aminated (001) surface of monoclinic HfO$_2$ with 3.8 bridging NH$_2$ and 3.8 bridging OH groups per nm², surface Hf atom (bonded to 6 O; 1.7 Å below the adsorbate-free surface's top heavy atom) beside intact adsorbed hexafluoroacetylacetone (enol), coverage 0.95 × 10¹⁴ cm⁻²; HSE06 ΔSCF on r2SCAN+rVV10 geometries (remark: its lab check passed, but had no case like this; the surface is metastable, as it has a lower form; at best metastable, as a reacted form is lower; a bond of the surface opens; less sure for a transition metal in a compound); Hf 4f7/2 binding energy shift relative to the substrate peak 0.07 eV
Pt(111) (clean surface), Hf atom (bonded to 4 N, and to 2 Pt of the surface) of intact adsorbed Hf(NMe2)4, coverage 0.94 × 10¹⁴ cm⁻²; PBEsol ΔSCF on r2SCAN+rVV10 geometries (remark: not checked against measurements; less sure for a transition metal in a compound); ΔBE Hf 4f7/2 + φ (ref. Hf bonded to 4 N in gaseous Hf(NMe2)4, φ of the adsorbate-free surface) 0.84 eV
Ru(0001) with one hcp-bound O atom per four top-layer Ru atoms (2×2 periodicity), Hf atom (bonded to 4 N, and to O of the surface) of intact adsorbed Hf(NEtMe)4, coverage 0.57 × 10¹⁴ cm⁻²; r2SCAN ΔSCF on r2SCAN+rVV10 geometries (remark: not checked against measurements; less sure for a transition metal in a compound); core-level Hf 4f7/2 binding-energy shift (relative to Hf bonded to 4 N in gaseous Hf(NEtMe)4, after adding the adsorbate-free surface's work function) 0.75 eV; initial-state part of the Hf 4f7/2 shift (relative to Hf bonded to 4 N in gaseous Hf(NEtMe)4, after adding the adsorbate-free surface's work function) 2.42 eV; final-state (screening) part of the Hf 4f7/2 shift (relative to Hf bonded to 4 N in gaseous Hf(NEtMe)4, after adding the adsorbate-free surface's work function) -1.67 eV
bare AlN(10-10), Hf atom (bonded to 3 N and H, and to 2 N of the surface) of adsorbed HfCp(NMe2)3 (with a ligand detached from its metal), coverage 0.59 per nm²; PBEsol ΔSCF on r2SCAN+rVV10 geometries (remark: not checked against measurements; partly dissociated, with a bond stretched by over 18%; at best metastable, as a reacted form is lower; less sure for a transition metal in a compound); Hf 4f7/2 XPS chemical shift relative to hafnium bonded to 3 N and 5 C in gaseous cyclopentadienyl tris(dimethylamino)hafnium 1.00 eV
clean Ge(100)-p(2×2) surface with asymmetric dimers, Hf atom (bonded to 3 N and 5 C, and to Ge of the surface) of intact adsorbed HfCp(NMe2)3, coverage 0.78 × 10¹⁴ cm⁻²; PBEsol ΔSCF on r2SCAN+rVV10 geometries (remark: not checked against measurements; partly dissociated, with a bond stretched by over 18%; less sure, as electrons probably drifted into a level that the hole pulls down; less sure for a transition metal in a compound); Hf 4f7/2 XPS chemical shift relative to hafnium bonded to 3 N and 5 C in gaseous cyclopentadienyl tris(dimethylamino)hafnium 0.74 eV